First-principles data

- silver tantalum sulfide (Ag₃TaS₄) (space group P4̄3m), substitutional Ti impurity at the Ta site, defect formation energy minimized over growth conditions: r²SCAN+rVV10 with HSE06 band edges (remark: further charges may be stable) defect formation energy at the valence band maximum (q = 0) 1.13 eV, defect formation energy at the valence band maximum (q = -1) 1.53 eV
- BaSbO₂Cl (space group Cmcm), substitutional Eu impurity at the Sb site, defect formation energy minimized over growth conditions: r²SCAN with HSE06 band edges (remark: further charges may be stable) defect formation energy at the valence band maximum (q = 0) 1.07 eV, defect formation energy at the valence band maximum (q = -1) 3.41 eV, defect formation energy at the valence band maximum (q = -2) 7.48 eV
- LaSeF (space group P63/mmc), Zr on La's site, in the growth that favours it most: r²SCAN with HSE06 band edges (remark: further charges may be stable) defect formation energy at the valence band maximum (q = +1) -0.41 eV, defect formation energy at the valence band maximum (q = 0) 1.85 eV, defect formation energy at the valence band maximum (q = -1) 5.03 eV
- SrSiO3 (space group P-1), interstitial Si, in the growth that favours it most: r²SCAN with HSE06 band edges defect formation energy at the valence band maximum (q = -2) 14.74 eV